CsAgBr2Cl (I4/mmm), Se substituting for Cl, 1 in 6 | TM (remark: doubtful: the moment doesn't fit the electron count, so bands are partly filled on this k-mesh) | computed largest spacing between adjacent energy levels near the Fermi level 1.777 eV | computed energy gap between occupied and unoccupied states 0.000 eV
HfZr2S3Te3 (P1), sheet, 3 layers | HSE06+D3(BJ) | ionization energy 5.18 eV
Sn2HgBi2 (P4/mbm) | HSE06 | mean density of states in a window of roughly ±0.2 eV centred on EF 0.412 states/eV per atom
GaAl2As3 (gallium aluminum arsenide) (P6_3mc, No. 186), (10-10) slab, 10.4 Å film | PBEsol+D3(BJ) (remark: doubtful: it includes the strain energy of another functional's geometry) | surface energy γ 0.97 J m⁻²
Mo2Se3Te, neutral Te vacancy (V_{Te}) in a sheet, 36-atom cell | HSE12s | computed largest spacing between adjacent energy levels near the Fermi level 1.435 eV | computed energy gap between occupied and unoccupied states 1.435 eV
Sc4TiO4Se4(110) surface (C2/m, No. 12), 10.1 Å film | GGA-PBEsol | surface energy γ 0.81 J m⁻²
Ta4NbFe (C2/m) | HSE06 | total magnetic moment per atom 0.16 μB per atom
Hf4FeSi (P4/mcc) | GGA-PBEsol | lowest zone-center optical phonon frequency (negative if imaginary) 63.70 cm^-1